Task: estimate the r2SCAN meta-GGA result for TaCoIr6 (space group Fm-3m).
Answer: crystallographic density D_x 20.25 g cm⁻³, energy above the lowest-energy combination of other phases 77 meV per atom, cohesive energy E_c 7.23 eV atom⁻¹ and total DOS at the Fermi energy 0.64 per eV per atom

Task: estimate the r2SCAN meta-GGA result for LaCo9Si4 (space group I4/mcm).
Answer: crystallographic density D_x 7.49 g cm⁻³, energy above the lowest-energy combination of other phases -15 meV per atom, cohesive energy E_c 5.04 eV atom⁻¹ and total DOS at the Fermi energy 0.39 per eV per atom